First-principles data

DFT (r2SCAN) gives Sr2AuAl (R3m) a volume of 35.9 Å³ per atom. DFT (PBEsol) gives Li<sub>2</sub>RaSnSe<sub>4</sub> (lithium radium tin selenide) (I-42m, tetragonal) a volume of 27.3 Å³ per atom. PET-OMAD-S (machine-learned potential) predicts that AlIn<sub>4</sub>NAs<sub>3</sub>Sb (Cm, monoclinic) has an E<sub>form</sub> of -0.09 eV per atom. DFT (PBEsol) predicts that copper zinc aluminum telluride (Cu₂ZnAlTe₄) (#42) has a volume of 26.5 Å³ per atom.